First-principles data

formula  space group  method  remark  formation energy referenced to the P-6m2 phases of MgNi6As4 and MgNi6P4 [meV atom⁻¹]
Ni6MgAs3P  P-6m2, No. 187  DFT (LDA)  doubtful: it includes the strain energy of another functional's geometry  -19.26